According to r2SCAN on HSE06 geometries, a boron monovacancy in cubic boron nitride (charge -1, spin 1, about Cs symmetry, nucleus: B with 4 N at 1.51 to 1.58 Å, 1.51 Å from the atom with the most spin, mean of 2 alike) (remark: in a test radical the isotropic part was over 25% off the all-electron value) has an isotropic ¹¹B hyperfine coupling a of -10.5 MHz and an axial ¹¹B hyperfine coupling b (A∥ = a + 2b) of 1.27 MHz.